At the ωB97M-V/SMD//B3LYP-D4 with 12 explicit outer waters level, the conversion of aqueous [Ca(H₂O)₈]²⁺ to [Ca(C₂H₃O₂)(H₂O)₆]⁺ with uptake of one C₂H₃O₂⁻ and loss of 2 H₂O (ligand, in any protonation state: acetate) (remark: this method missed its lab check; the method's mean absolute error on like measurements is 1.8 log units) shows a base-10 logarithm of the binding constant K at 25 °C of 3.7 and a standard free energy of reaction (ΔG°_r, 25 °C) of -21.2 kJ/mol.

At the PBE0-D3(BJ)/SMD//B3LYP-D4 with 12 explicit outer waters level, ligand exchange in water (C₂H₆O₂ + [Ga(H₂O)₆]³⁺ ⇌ [Ga(C₂H₆O₂)(H₂O)₄]³⁺ + 2 H₂O) (ligand, in any protonation state: ethylene glycol) (remark: the same calculation in ωB97M-V/SMD missed its lab check; the method's mean absolute error on like measurements is 2.2 log units) shows a base-10 logarithm of the binding constant K at 25 °C of 0.3.

According to r²SCAN-D4/SMD//B3LYP-D4 with no outer waters, the aqueous equilibrium [NbF6]⁻ + F⁻ ⇌ [NbF7]²⁻ (remark: the same calculation in ωB97M-V/SMD missed its lab check; the method's mean absolute error on like measurements is 8.8 log units) has a base-10 logarithm of the binding constant K at 25 °C of 9.0.

At the LC-ωPBE-D3(BJ)/SMD//B3LYP-D4 with no outer waters level, the aqueous equilibrium [Ce(H2O)9]⁴⁺ + C2H6O7P2²⁻ ⇌ [Ce(C2H6O7P2)(H2O)7]²⁺ + 2 H2O (ligand, in any protonation state: 1-hydroxyethane-1,1-diphosphonate) (remark: the same calculation in ωB97M-V/SMD missed its lab check; the method's mean absolute error on like measurements is 8.8 log units) shows a base-10 logarithm of the binding constant K at 25 °C of 30.2.

At the LC-ωPBE-D3(BJ)/SMD//B3LYP-D4 with no outer waters level, the aqueous ligand exchange [Ga(H₂O)₆]³⁺ + C₄H₅NO₄²⁻ → [Ga(C₄H₅NO₄)(H₂O)₃]⁺ + 3 H₂O (ligand, in any protonation state: iminodiacetate) (remark: the same calculation in ωB97M-V/SMD missed its lab check; the method's mean absolute error on like measurements is 8.8 log units) shows a base-10 logarithm of the binding constant K at 25 °C of 36.1.

At the ωB97M-V/SMD//B3LYP-D4 with 12 explicit outer waters level, the aqueous-phase ligand exchange [Cu(H₂O)₄]⁺ + C₂H₄NO₂⁻ → [Cu(C₂H₄NO₂)(H₂O)] + 3 H₂O (ligand, in any protonation state: glycinate) (remark: this method missed its lab check; the method's mean absolute error on like measurements is 1.8 log units) shows a base-10 logarithm of the binding constant K at 25 °C of 5.6 and a standard free energy of reaction (ΔG°_r, 25 °C) of -31.9 kJ/mol.

According to LC-ωPBE-D3(BJ)/SMD//B3LYP-D4 with no outer waters, the aqueous-phase conversion of [Cr(H₂O)₆]³⁺ to [Cr(SO₄)(H₂O)₅]⁺ by uptake of SO₄²⁻ and loss of H₂O (ligand, in any protonation state: sulfate) (remark: the same calculation in ωB97M-V/SMD missed its lab check; the method's mean absolute error on like measurements is 8.8 log units) has a base-10 logarithm of the binding constant K at 25 °C of 18.9.

According to r²SCAN-D4/SMD//B3LYP-D4 with no outer waters, the reaction [Ru(H₂O)₆]³⁺ + CH₄N₂S ⇌ [Ru(CH₄N₂S)(H₂O)₅]³⁺ + H₂O in aqueous solution (ligand, in any protonation state: thiourea) (remark: the same calculation in ωB97M-V/SMD missed its lab check; the method's mean absolute error on like measurements is 8.8 log units) has a base-10 logarithm of the binding constant K at 25 °C of 12.3.